Task: estimate the DFT-r2SCAN result for an O atom (bonded to 3 Ga; to 2 Ga and 1 Zn without the defect; 1.89 Å from the defect) at an O vacancy (charge +2; the missing O was bonded to 1 In and 2 Ga; nearest metals Ga at 1.9 Å, Ga at 2.0 Å, In at 2.6 Å, In at 3.0 Å and Zn at 3.5 Å) in InGaZnO4 (amorphous, low density, 5.24 g/cm³) (remark: not checked against measurements; a learned potential made the glass; without the cell's charged background, about 0.2 eV higher per unit of positive charge; with the core hole its sign may differ).
Answer: initial-state ΔBE(O 1s) vs. the O mean in the defect-free film 0.88 eV and ΔEB(O 1s, initial state) with respect to the same site in the defect-free cell 1.22 eV